Crystal & Space group & System & Theory & Remark & Result \\
\hline
gallium zinc oxide (amorphous, 2 Ga per 1 Zn) & - & Zn atom (bonded to 3 O and 1 H; to 3 O without the defect; 1.82 Å from the defect) at interstitial H (charge -1; as H on metal; nearest metals Ga at 1.6 Å, Zn at 1.8 Å, Zn at 3.0 Å, Ga at 3.4 Å and Ga at 3.4 Å) & r²SCAN & such values missed their lab check; a learned potential made the glass; usually not the lowest form at this charge & C_Q(⁶⁷Zn) 27.6 MHz; EFG asymmetry parameter η 0.70 \\
bare, unpassivated (0001) surface of the α polymorph of Al2O3 & - & surface O atom (bonded to 5 Al; 2.1 Å below the adsorbate-free surface's top heavy atom; one of 3 alike) beside reacted SiMe2Cl2 (split into C2H6ClSi (on O) and Cl (on Al)), surface concentration Γ = 0.73 nm⁻² & r²SCAN ΔSCF on r²SCAN+rVV10 geometries & its lab check passed, but had no case like this; other products may be lower & E_B(O 1s) (adsorbate-free surface E_vac = 0, calibrated to one experimental line) 535.88 eV; O 1s relative binding energy (substrate line set to zero) 0.54 eV; O 1s BE shift from the substrate line (initial-state part only) 0.60 eV; final-state component of the O 1s CLS (referenced to the substrate line) -0.06 eV \\
InF3 (01-12) surface & - & reaction In* + 3 F* + Htfac(g) → In vacancy + InF2(tfac)(g) + HF(g) (tfac = trifluoroacetylacetonate) at a top In atom (originally bonded to 6 F), A = 1.17 nm² per surface cell & RPBE//r²SCAN+rVV10 & r2SCAN+rVV10 missed its lab check on which materials etch & overall ΔE per removed atom 2.82 eV \\
gas-phase protolysis Ta((CH3)3CN)(N(CH3)2)3 + CH3CH(CH3)OH → Ta(CH3CH(CH3)O)((CH3)3CN)(N(CH3)2)2 + HN(CH3)2 & - & - & PBE0-D3(BJ)//ωB97X-D3(BJ) & the same calculation in ωB97M-V missed its lab check on activation energies & ΔH‡ (298 K, singlet path, vs. separated reactants) -31.9 kJ mol⁻¹ \\
monoclinic ZrO2 & P21/c & Ag on Zr's site, charge -3 & r²SCAN & such values missed their lab check, which had only other elements & initial-state ΔBE(Zr 3d) vs. defect-free crystal (single atom at r = 3.3 Å from defect center) -0.70 eV; zirconium 3d initial-state core-level shift (CLS) in binding energy with respect to the pristine crystal, for the one atom with the lower value among 2 inequivalent types 3.4 Å from the center of the defect -0.65 eV; average initial-state Zr 3d core-level shift (CLS, binding-energy scale) from pristine bulk for 2 atoms in the shell 3.4 Å from the defect center, higher in value of the shell's 2 environments -0.54 eV; zirconium 3d initial-state core-level shift (CLS) in binding energy with respect to the pristine crystal, for the one atom with the lower value among 2 inequivalent types 3.5 Å from the center of the defect -0.71 eV; average initial-state Zr 3d core-level shift (CLS, binding-energy scale) from pristine bulk for 2 atoms in the shell 3.5 Å from the defect center, higher in value of the shell's 2 environments -0.55 eV; initial-state ΔBE(Zr 3d) vs. defect-free crystal (single atom at r = 3.9 Å from defect center) -0.80 eV \\
dissociation of adsorbed Hf(NH3)Br3 into adsorbed Hf(NH2)Br3 and H on the Hf/N-terminated HfN(100) surface & - & - & rev-vdW-DF2 & the barrier may be too low, as DFT didn't follow the whole path & d_TS(N-H), breaking bond 1.29 Å; absolute value of the transition-state imaginary frequency, frozen slab 1162 cm^-1; net charge on the adsorbate at the saddle point (Bader partitioning) -0.74 e; ΔE_ZPE‡ for the forward reaction -0.17 eV \\
indium zinc oxide (amorphous, 5 In per 1 Zn) & - & O atom (bonded to 3 In and 1 Zn; to 2 In and 2 Zn without the defect; 3.41 Å from the defect) at interstitial H (charge -1; as a hydroxyl; nearest metals Zn at 2.3 Å, Zn at 2.6 Å, In at 2.7 Å, In at 2.7 Å and In at 3.0 Å) & r²SCAN & not checked against measurements; a learned potential made the glass; it may ionize in a larger cell; metals trap two of the electrons, and in HSE06 such forms are almost never as stable as charge +1; includes a lasting rearrangement of the glass; without the cell's charged background, about 0.2 eV higher per unit of positive charge; with the core hole its sign may differ & initial-state ΔBE(O 1s) vs. the O mean in the defect-free film -0.41 eV; initial-state contribution to the O 1s binding energy shift, referenced to the same atom with no defect present -0.11 eV \\
amorphous In-Ga-Zn oxide (In:Ga:Zn = 10:1:1) & - & In atom (bonded to 5 O at 2.09 to 2.17 Å), defect-free, quenched sample 6 & r²SCAN & such values missed their lab check, which had only other elements; a learned potential made the glass & C_Q(¹¹⁵In) -166 MHz; EFG asymmetry parameter η 0.84 \\
reaction HfCpCl2* → HfCpCl* + Cl* on Si-terminated HfSi(210) (axes b < c < a) & - & - & optB88-vdW//rev-vdW-DF2 & this method puts whole depositions too far uphill & ΔE_r (each adsorbed species calculated separately) 0.45 eV \\
Ca-doped monoclinic Hf0.25Zr0.75O2 (P21/c) with Ca on 6.25% of cation sites and charge-compensating vacancies on 3.12% of O sites & - & 0 GPa, Zr23Hf7Ca2O62 quasirandom supercell, single configuration & r²SCAN+rVV10 & not checked against measurements & VRH bulk modulus 174 GPa; Hill average of the shear modulus, μ_H 88 GPa \\
shorted thin-film capacitor of wurtzite-structured Al0.67Sc0.33N(0001) with Ti-terminated TiN(111) as top and bottom electrodes & - & 8 cation planes thick, ordered alloy with zigzag chains of the rarer cation, rock-salt TiN strained to fit the film, abrupt single-domain model, polarized from bottom to top, with one added H atom in the layer of cation plane 2 from the bottom, one per 55 Å², neutral cell, planes counted from the interface that the polarization points away from & r²SCAN+rVV10 & not checked against measurements; the electrode is strained by up to 5.6% & out-of-plane polar displacement of cations relative to anions in cation layer 1 0.55 Å; out-of-plane polar displacement of cations relative to anions in cation layer 2 0.53 Å; out-of-plane polar displacement of cations relative to anions in cation layer 3 0.55 Å; out-of-plane polar displacement of cations relative to anions in cation layer 4 0.55 Å; out-of-plane polar displacement of cations relative to anions in cation layer 5 0.55 Å; out-of-plane polar displacement of cations relative to anions in cation layer 6 0.55 Å \\
SiHCl3 + Ga(CH3)3 → SiHCl2CH3 + Ga(CH3)2Cl (gas-phase ligand exchange) & - & - & transition-state theory with Eckart tunneling on CCSD(T)//ωB97X-D3(BJ) & not checked against measurements; its basis overbinds saddles with such heavy atoms, so the barrier is probably too low & log10 of the high-pressure-limit rate constant (cm³ molecule⁻¹ s⁻¹) at 100 °C -29.7; log10 of the high-pressure-limit rate constant (cm³ molecule⁻¹ s⁻¹) at 200 °C -26.6; log10 of the high-pressure-limit rate constant (cm³ molecule⁻¹ s⁻¹) at 300 °C -24.6; log10 of the high-pressure-limit rate constant (cm³ molecule⁻¹ s⁻¹) at 400 °C -23.1 \\
Si/Ti-terminated Ti5Si3(0001) with an adlayer of O atoms & - & lateral cell area: 1.44 nm² & rev-vdW-DF2 & lies above a mixture of thinner and denser layers in rev-vdW-DF2; the program warned about an electronic state & work function of the adsorbate-covered surface at 8.3 per nm² 5.00 eV; average Bader charge per adsorbate at a coverage of 8.3 nm⁻² -1.40 e; work function of the adsorbate-covered surface at 10.4 per nm² 5.19 eV; average Bader charge per adsorbate at a coverage of 10.4 nm⁻² -1.40 e; work function of the adsorbate-covered surface at 12.5 per nm² 5.37 eV; average Bader charge per adsorbate at a coverage of 12.5 nm⁻² -1.39 e \\
Si(100)-(2×1):H with one H bonded to each Si of every dimer & - & band of the Si-H stretch of SiH bonded to three Si (3 modes per cell) at the reacting site before the step Si-H* + CoCp2 → Si-C5H5* + CoH(C5H5), A_cell = 1.2 nm² & r²SCAN+rVV10 & - & intensity-weighted centroid of the harmonic frequencies 2157 cm^-1; 0→1 transition wavenumber (Morse oscillator estimate) 2076 cm^-1; harmonic wavenumber after deuteration (H → D) 1551 cm^-1 \\
4H-carborundum & P6_3mc, no. 186 & Pd_Si, 4H polytype, charge -1, spin 3/2, on the hexagonal site of Si, about C3v symmetry, nucleus: C with 4 Si at 1.87 to 1.89 Å, 4.77 Å from the atom with the most spin, mean of 6 alike & r²SCAN on HSE06 geometries & - & local spin population from Voronoi analysis 0.031 electrons \\
Al(N(CH3)2)3 adsorbed on Al/Ni-terminated NiAl(110) precovered with 1.2 iPr-amd per nm² & - & 1.64 nm² cell, iPr-amd: N,N'-diisopropylacetamidinate & optB88-vdW//rev-vdW-DF2 & the same calculation in rev-vdW-DF2 missed its lab check on clean surfaces & adsorption energy (negative values indicate binding) -1.89 eV; ΔE_ads relative to the clean surface (positive = weaker adsorption) 0.80 eV \\